An In atom (bonded to 5 O; 2.84 Å from the defect) at an O vacancy holding one H (charge +1; as H on metal; the missing O was bonded to 2 In, 1 Ga and 1 Zn; nearest metals Ga at 1.8 Å, Zn at 2.2 Å, In at 2.6 Å, In at 2.8 Å and Ga at 3.3 Å) in amorphous phase of InGaZnO4 (270 K/ps quench) was studied in HSE06 on r2SCAN geometries (remark: such values missed their lab check, which had only other elements; a learned potential made the glass), where its quadrupole coupling C_Q of ¹¹⁵In equals -338 MHz.